Simulation summary

Ti$_7$Pd [I4/mmm]
functional: DFT-r2SCAN
average QTAIM charge of Ti: 0.33 e
average QTAIM charge of Pd: -2.30 e

BaMg$_2$Si$_2$O$_7$ [C2/c]
functional: DFT-HSE06
computed band-gap energy: 6.47 eV